Calculated properties

Task: estimate the r²SCAN molecular dynamics result for one impact of a neutral 50 eV Ar atom on bare Cu(111) (incident at 30° from the normal, on a line that passes 0.44 Å from Cu at the top and 1.77 Å from Cu at the top, slab at 0 K) (remark: one trajectory, not a mean).
Answer: total kinetic energy of the atoms remaining at the end of the 214 fs trajectory 9.38 eV, final ΔE_pot (t = 214 fs) 13.22 eV and heat carried away to the surrounding material via damping during the entire 214 fs simulation 13.50 eV

Q: What does transition-state theory with Eckart tunneling on PBE0-D3(BJ)//ωB97X-D3(BJ) give for the gas-phase insertion Si(CH3)3(N(CH3)2) + GeH2 → CH3GeH2Si(CH3)2N(CH3)CH3 (remark: the same calculation in ωB97M-V missed its lab check on rates; may be far slower at low pressure)?
A: The log10 of the high-pressure-limit rate constant (cm³ molecule⁻¹ s⁻¹) at 100 °C is -20.7, the log10 of the high-pressure-limit rate constant (cm³ molecule⁻¹ s⁻¹) at 200 °C is -19.6, the log10 of the high-pressure-limit rate constant (cm³ molecule⁻¹ s⁻¹) at 300 °C is -18.8 and the log10 of the high-pressure-limit rate constant (cm³ molecule⁻¹ s⁻¹) at 400 °C is -18.3.